When ilmenite SnCdO<sub>3</sub> (+1.6% uniaxial strain parallel to [0001]) is calculated with DFT (PBEsol) (remark: doubtful), the harmonic mean of the directional hole effective masses is 2.389 mₑ.

When ruthenium cobalt palladium silicide (Ru<sub>2</sub>CoPdSi<sub>8</sub>) in R3m is calculated with DFT (PBEsol), the density of states within about 0.4 eV of the Fermi energy is 0.366 states/eV per atom.

We ran DFT (PBEsol) on SnCSi<sub>2</sub>O<sub>8</sub> in Pmmm and found that its ρ<sub>calc</sub> is 4.922 g/cm3, its avg. NN distance r<sub>NN</sub> is 1.770 Å, its lattice parameter a is 2.728 Å, its lattice constant b is 6.217 Å, its lattice parameter c is 6.263 Å and its ⟨d<sub>NN</sub>⟩ (C site, 6-fold coordination) is 1.815 Å.

We ran MACE-MPA-0 (machine-learned potential) on rocksalt BiY in Fm-3m and found that its mean atomic volume is 32.0 A^3/atom.